DFT results

* Mg2Al6N (space group #225): hybrid DFT (HSE06) energy of formation 0.14 eV per atom
* TaTi2Se4Te2 (space group #156): MACE-MPA-0 (machine-learned potential) (remark: doubtful: it includes the strain energy of another functional's geometry) energy of formation -0.79 eV per atom
* Zr2SiGeO8 (space group #51): N12 (remark: doubtful: it includes the strain energy of another functional's geometry) energy of formation -2.66 eV per atom
* Rb2KAu3Sb2 (space group #166): DFT (PBEsol) energy of formation -0.40 eV per atom